Computed values

amorphous 5:1:6 indium-gallium-zinc oxide, In atom (with a share of the trapped electrons; neighbours O at 2.15, 2.17, 2.18, 2.22 and 2.29 Å; nearest metal In at 2.94 Å; 1.89 Å from the defect) at an O vacancy holding one H (charge -1; as H on metal; the missing O was bonded to 2 In and 2 Zn; nearest metals In at 1.6 Å, In at 1.9 Å, In at 2.5 Å, Zn at 2.5 Å and Zn at 2.8 Å) / DFT-r2SCAN (remark: a learned potential made the glass; it may ionize in a larger cell; metals trap two of the electrons, and in HSE06 such forms are almost never as stable as charge +1; includes a lasting rearrangement of the glass) / gain of s electrons in the atom's sphere (relative to the same atom without the defect): 0.06
SiPh(OMe)3 adsorbed on bare β-Mo2N(001), coverage 0.69 per nm², intact / r2SCAN+rVV10 (remark: the surface is metastable, as it has a lower form) / shortest bond from adsorbate C to surface Mo: 2.20 Å / shortest bond from adsorbate O to surface Mo: 2.26 Å / largest change in C-C bond length on adsorption: 0.097 Å / largest change in Si-O bond length on adsorption: 0.055 Å / largest change in Si-C bond length on adsorption: -0.027 Å
underdense amorphous InGaZnO4 of density 4.75 g/cm³, Ga atom (bonded to 4 O; 3.73 Å from the defect) at interstitial H (charge +1; as a hydroxyl; nearest metals Zn at 2.6 Å, In at 2.6 Å, In at 2.7 Å, Ga at 3.3 Å and Ga at 3.6 Å) / DFT-r2SCAN (remark: not checked against measurements; a learned potential made the glass; includes a lasting rearrangement of the glass; without the cell's charged background, about 0.2 eV higher per unit of positive charge; with the core hole its sign may differ) / initial-state Ga 1s binding-energy shift (relative to its element's mean in the defect-free film): -0.29 eV / initial-state Ga 1s binding-energy shift (relative to the same atom without the defect): 0.06 eV
OH adsorbed at the bare (110) facet of GaAs, coverage 0.74 per nm², intact / ωB97M-V//r2SCAN+rVV10 (remark: the same calculation in r2SCAN+rVV10 missed its lab check) / adsorption energy (negative if bound): -2.53 eV
Si(100)-(2×1) slab, one OH plus one H per dimer, every OH on the same row side, after Cl substitution of 1.7 OH per square nanometre, 1.18 nm² cell / r2SCAN+rVV10 / number of broken back bonds in the cell: 0.0
clean (111) facet of Cu, reaction [C5H7O2]* + Hf(NEtMe)4 → NEtMe* + [C5H7O2]Hf(NEtMe)3* (Hf(NEtMe)4 = tetrakis(ethylmethylamido)hafnium) at a full inhibitor layer of acetylacetone (enol) (bound by Hacac → C5H7O2* + ½ H2; 2.7 per nm²), 1.48 nm² cell / optB88-vdW//r2SCAN+rVV10 (remark: not checked against measurements; from a constrained structure, not a true saddle) / transition-state energy (relative to the separated reactants): -0.45 eV / activation barrier (from the adsorbed state): 0.95 eV
loss of one H atom from adsorbed HCOOH to the Mo(110) surface, leaving COOH* and H*, at a fluorine precoverage of 7.1 atoms per nm², 1.12 nm² cell / harmonic transition-state theory on RPBE//rev-vdW-DF2 (remark: the layer rearranges into a higher form than its reference, and a lower one may exist; the barrier may be too high, as the path starts above the reactants' lowest state) / log10 of the forward rate constant in s⁻¹ (200 °C): 10.2 / log10 of the forward rate constant in s⁻¹ (300 °C): 10.7 / log10 of the forward rate constant in s⁻¹ (400 °C): 11.2
monoclinic hafnium oxide (P2_1/c, #14), F-for-O substitution, on the O site with 3 Hf neighbours at a mean 2.08 Å, net spin 0 μB at charge +1 and 1 μB at charge 0 / DFT-HSE06 (remark: such energies were too low in their lab check) / vertical photoionization energy (electron release from charge 0): 1.20 eV
alpha-gallium oxide (R-3c, #167), H interstitial defect, charge +1 / DFT-PBEsol / on-site force constant of H (softest direction): 3.0 eV/Å² / on-site force constant of H (intermediate direction): 5.9 eV/Å² / on-site force constant of H (stiffest direction): 29.1 eV/Å²
uncovered (111) face of rhodium, surface Rh atom (bonded to 9 Rh, and to P of the adsorbate; level with the adsorbate-free surface's top heavy atom; one of 2 alike) beside reacted PCl3 (split into P (on Rh) and 3 × Cl (on Rh)), coverage 1.01 per nm² / PBEsol ΔSCF on r2SCAN+rVV10 geometries (remark: its lab check passed, but had no case like this; other products may be lower) / core-level Rh 3d5/2 binding energy (from the Fermi level, calibrated to one measured line): 307.02 eV / core-level Rh 3d5/2 binding-energy shift (relative to the substrate's own line): -0.20 eV
wurtzite GaN with 25% Gd on the cation sublattice, stress-free, one quasi-random Ga36Gd12N48 cell / DFT-PBEsol (remark: not checked against measurements) / electromechanical coupling kt²: 6.4 %
germanium, interstitial Ge, at the measured lattice, charge 0, atom: Ge with 7 Ge at 2.43 to 3.02 Å, part of the defect / r2SCAN ΔSCF (remark: such values missed their lab check; one k-point can split like atoms by about 0.3 eV) / core-level Ge 2p binding-energy shift (relative to the perfect crystal): -0.29 eV / initial-state part of the Ge 2p shift (relative to the perfect crystal): -0.19 eV / final-state (screening) part of the Ge 2p shift (relative to the perfect crystal): -0.10 eV
decomposition of surface-bound RuO3 to surface-bound RuO2 and oxygen adatom on Ru(10-15) / harmonic transition-state theory on RPBE//rev-vdW-DF2 (remark: the barrier may be too low, as DFT didn't follow the whole path) / log10 of the forward rate constant in s⁻¹ (200 °C): 11.4 / log10 of the forward rate constant in s⁻¹ (300 °C): 11.6 / log10 of the forward rate constant in s⁻¹ (400 °C): 11.8 / log10 of the backward rate constant in s⁻¹ (300 °C, per site at unit coverages): 2.3 / log10 of the reaction probability per collision from the gas (300 °C): 0.0
polar orthorhombic (Pca21) ZrO2, (111) film at +1% biaxial strain, uniform polarization reversal with the polar and spacer layers swapping roles / DFT (LDA) (remark: the same calculation in r2SCAN+rVV10 missed its lab check; real films switch at far lower fields) / intrinsic coercive field from the path's steepest slope (forward): 10.5 MV/cm / intrinsic coercive field from the path's steepest slope (backward): 10.5 MV/cm
Cu2O(100) with 5.6 bridging OH per nm² (a model of copper's native oxide), reaction C4H12NOSi* + H* → C4H13NOSi at a full inhibitor layer of bis(dimethylamino)dimethylsilane (bound by SiMe2(NMe2)2 + H* → SiC4H12N* + C2H7N; 1.4 per nm²), 1.43 nm² cell / optB88-vdW//r2SCAN+rVV10 (remark: r2SCAN+rVV10 missed its lab check on layers' densities and losses; a higher saddle may lie on the way; the saddle may be that of another motion) / activation barrier: 2.07 eV
α-cristobalite SiO2(101) with 4.9 single silanols per nm², then modified (added HCl: 0.6 per nm²), recoil ejection of Cl from the surface, kick along the outward normal to the Cl atom, which has 1 Cl-Si bond to the surface and lies 1.59 Å below the highest atom, 1.63 nm² cell at 0 K, one trajectory after a recoil of 6.793 eV / r2SCAN molecular dynamics / kinetic energy of the Cl along the normal (at 101.79 fs): 0.90 eV